tetragonal Cu2Ti3Hf (P4mm), neutral Ti vacancy defect (12-fold site), 24-atom host supercell
functional: OFR2
density of states within about 0.4 eV of the Fermi level: 0.915 states/eV per atom

orthorhombic Bi2Sr3O (Cmcm)
functional: HISS
density of states within about 0.4 eV of the Fermi level: 0.136 states/eV per atom

La2Pt4Al3Sn (P-4m2), Zn substituting for Al (4-fold site), 16.7% Zn
functional: LAK
density of states within about 0.4 eV of the Fermi level: 0.515 states/eV per atom

Ba2GaAsP (Pmmn), neutral As interstitial, 30-atom cell
functional: PBEsol
density of states within about 0.4 eV of the Fermi level: 0.334 states/eV per atom

hexagonal Co7Fe3 (P-6m2)
functional: r²SCAN
density of states within about 0.4 eV of the Fermi level: 0.981 states/eV per atom
spin polarisation near the Fermi level: -73.19 %
largest spin moment on one atom: 2.555 μB

monoclinic Ga7Ag2Sr3 (C2/m), neutral Sr vacancy defect (20-fold site), 36-atom host supercell
functional: AM05
density of states within about 0.4 eV of the Fermi level: 0.381 states/eV per atom

tetragonal Nb2Ti (I4/mmm), Zr replacing Ti, substitution level 1/9
functional: HSE06
remark: doubtful: the cell isn't fully relaxed
density of states within about 0.4 eV of the Fermi level: 1.129 states/eV per atom

tetragonal Ni8TiHf (P4/m)
functional: r2SCAN+rVV10
density of states within about 0.4 eV of the Fermi level: 1.139 states/eV per atom
energy of mixing from TiNi4 and HfNi4 in the I4/m structure: 4.676 meV/atom

tetragonal NpAs2 (P4/nmm)
functional: r²SCAN
density of states within about 0.4 eV of the Fermi level: 0.642 states/eV per atom
spin polarisation near the Fermi level: 37.64 %
largest spin moment on one atom: 3.026 μB
measured: ordered moment = 1.45 μB (ZrSiS type, for Np)

tetragonal Al3Co2Ti (P4/mmm), Ge replacing Al (8-fold site), substitution level 1/12
functional: HSE06
density of states within about 0.4 eV of the Fermi level: 0.312 states/eV per atom

CaMg2Rh (Cmcm)
functional: PBEsol
density of states within about 0.4 eV of the Fermi level: 0.476 states/eV per atom

ThPtAl (P31m), neutral Pt vacancy (6-fold site), 54-atom cell
functional: r2SCAN+SOC
density of states within about 0.4 eV of the Fermi level: 0.506 states/eV per atom